{"formula": "ordered Cs0.5Li0.5PrS2", "sg": "Cmcm", "xc": "r²SCAN+rVV10 shifted to the HSE06 gap", "refractive index extrapolated to infinite wavelength": 2.25, "ε_inf": 5.07, "real refractive index (589 nm)": 2.38, "long-wavelength birefringence": 0.049, "optical anisotropy Δn (589 nm)": 0.067, "optical absorption edge at 1 μm⁻¹ (direct transitions only) [eV]": 3.08}
{"formula": "RbBiHgF6", "sg": "P312", "xc": "r²SCAN shifted to the HSE06 gap", "refractive index extrapolated to infinite wavelength": 1.56, "ε_inf": 2.43, "real refractive index (589 nm)": 1.58, "long-wavelength birefringence": 0.064, "optical anisotropy Δn (589 nm)": 0.072, "Abbe number": 34}
{"formula": "Ag3UBr2Cl6", "sg": "C2/m", "xc": "r²SCAN+U shifted to the HSE06 gap", "refractive index extrapolated to infinite wavelength": 2.01, "ε_inf": 4.04, "real refractive index (589 nm)": 2.33, "long-wavelength birefringence": 0.122, "optical anisotropy Δn (589 nm)": 0.308, "optical absorption edge at 1 μm⁻¹ (direct transitions only) [eV]": 1.97}
{"formula": "Rb2OsO2Cl4", "sg": "I4/mmm", "xc": "r²SCAN+rVV10 shifted to the HSE06 gap", "refractive index extrapolated to infinite wavelength": 1.87, "ε_inf": 3.51, "real refractive index (589 nm)": 1.93, "long-wavelength birefringence": 0.213, "optical anisotropy Δn (589 nm)": 0.256, "Abbe number": 21}